compound	space group	functional	remark	enthalpy of mixing ΔH$_{mix}$ from the R3 end members Li$_{2}$CaMgCl$_{6}$ and Li$_{2}$CaMgBr$_{6}$ [meV/atom]
Li$_{2}$CaMgBr$_{4}$Cl$_{2}$	No. 1	r2SCAN+D3(BJ)	doubtful: it includes the strain energy of another functional's geometry	4.929